Within HSE06-D3(BJ)//r2SCAN+rVV10, the etch step (*O)2Si(OH)2 + H2O(g) + H2O(g) → (*O)Si(OH)3 + *OH + H2O(g) (H2O breaking the Si-O back bond, with a second H2O as the proton's relay; once the site has reacted with 1 H2O) on (101) face of α-cristobalite SiO<sub>2</sub> carrying 4.9 NH<sub>2</sub> per nm² (1.63 nm² supercell) (remark: r2SCAN+rVV10 missed its lab check on barriers; a higher saddle may lie on the way; a lower path may exist; the surface is metastable, as it has a lower form) is found to have an energy barrier from the adsorbed reactants to the transition state of 1.12 eV, a transition-state energy relative to the separated reactants of 0.05 eV and a reverse barrier height measured from the adsorbed product state of 0.61 eV.
The reaction Si-H* + Fe(iPr-amd)2 → Si-Fe(iPr-amd)* + HiPr-amd (ligand exchange on a hydrogen-ended surface; iPr-amd = N,N'-diisopropylacetamidinato) on H-terminated Si(100)-(2×1) with one H per dimer atom (surface cell area 1.18 nm²) was studied in rev-vdW-DF2//r2SCAN+rVV10 (remark: not checked against measurements; crowded by its periodic images), where its activation barrier from the adsorbed state equals 0.57 eV, its transition-state energy relative to the separated reactants equals -0.23 eV and its activation energy of the reverse reaction starting from the adsorbed products equals 0.74 eV.
Within RPBE//r2SCAN+rVV10, the reaction CH3* → CH2* + H* (decomposition of an adsorbed fragment; the group's H moves to a surface Ge atom that is three or more bonds from its site) at the two atoms of one dimer (Ge-CH3 and Ge-H) on (001)-(2×1) surface of Ge, clean away from the reaction site (surface cell area 2.56 nm²) (remark: r2SCAN+rVV10 missed its lab check on barriers; a lower path may exist; may be too high, as neighbouring dimers tilt alike at a saddle) is found to have an activation energy barrier (E<sub>a</sub>) of 2.90 eV.
The etch step (*N)2(*NH)SiF + H2O(g) → (*N)2SiF(OH)···*NH2 (H2O adding across the Si-N back bond (to *NH)) on amorphous Si<sub>3</sub>N<sub>4</sub> with F and NH surface densities of 4.3 and 4.3 nm⁻², respectively (the Si of the starting SiFN₃ unit, with bonds of 1.59 Å to F and 1.69, 1.80, 1.84 Å to N, 1.16 nm² cell) was studied in r2SCAN+rVV10 (remark: this method missed its lab check on barriers; its edge-sharing tetrahedra may be unusually reactive; one patch of a glass that a learned potential made; one site of one small amorphous model; the surface is metastable, as it has a lower form), where its energy barrier from the adsorbed reactants to the transition state equals 1.91 eV and its transition-state energy relative to the separated reactants equals 1.28 eV.
Within HSE06-D3(BJ)//r2SCAN+rVV10, the reaction SiH3CH3(g) → SiH2CH3* + H* (dissociative adsorption; SiH2CH3 goes to the Ge atom and H to the Si atom) at the two atoms of one dimer (bare Si and bare Ge) on clean Si<sub>0.5</sub>Ge<sub>0.5</sub>(001)-(2×1) surface of a layer commensurate with the silicon lattice (−2.0% in-plane strain) (surface cell area 2.36 nm²) (remark: r2SCAN+rVV10 missed its lab check on barriers; one random arrangement of the alloy) is found to have an activation barrier from the adsorbed state of 0.51 eV, a transition-state energy relative to the separated reactants of -0.28 eV, a reverse activation barrier E<sub>a</sub>(rev) of 1.74 eV and an overall reaction barrier, maximum energy rise from any state to a subsequent state of 0.51 eV.